First-principles data

compound & case & method & remark & result \\
\hline
F/Si(100)-(2×1) (1 ML, one F per dimer atom) & surface F atom (bonded to Sn of the adsorbate; 0.4 Å above the adsorbate-free surface's top heavy atom) beside reacted Sn(NMe2)4 (split into C6H18FN3Sn (with F from the slab, with no bond to the surface) and C2H6N (on Si)), adsorbate coverage of 0.85 per nm² & PBEsol ΔSCF on r²SCAN+rVV10 geometries & its lab check passed, but had no case like this; other products may be lower & F 1s core ionization energy (relative to the vacuum level of the surface with no adsorbate, calibrated using one experimental peak) 689.92 eV \\
amorphous multicomponent oxide with In, Ga and Zn cations in a mole ratio of 3:1:2 & O atom (bonded to 3 In and 1 Zn; 3.52 Å from the defect) at an O vacancy with one H 2.3 Å away (charge -1; as H on metal; the missing O was bonded to 3 In and 1 Ga; the metals nearest to the vacant site are Ga at 1.8 Å, In at 2.1 Å, In at 2.3 Å, In at 2.7 Å and Zn at 3.0 Å) & LAK on r²SCAN geometries & such values missed their lab check; a learned potential made the glass; the structure isn't a minimum in HSE06; it may ionize in a larger cell; metals trap two of the electrons, and in HSE06 such forms are almost never as stable as charge +1 & ¹⁷O quadrupolar coupling constant C_Q -3.20 MHz \\
zinc-blende SiC & vacancy-B pair (V(C)–B(C)), 3C polytype, charge 0, spin 1/2, about Cs symmetry, nucleus: Si with 3 C at 1.87 to 1.92 Å, with the most spin & DD-PBE0 on HSE06 geometries & - & Voronoi atomic spin population ρ 0.176 electrons \\
lone Zn adatom at a step of Cu(100) whose edge runs along a close-packed row & - & transition-state theory on RPBE with r²SCAN+rVV10's prefactor & the same calculation in r2SCAN+rVV10 missed its lab check on barriers & hopping rate per path for step descent at 25 °C 1e+08 s⁻¹; hopping rate per path for step descent at 100 °C 9e+08 s⁻¹; hopping rate per path for step descent at 250 °C 1.1e+10 s⁻¹; hopping rate per path for step descent at 400 °C 4.1e+10 s⁻¹ \\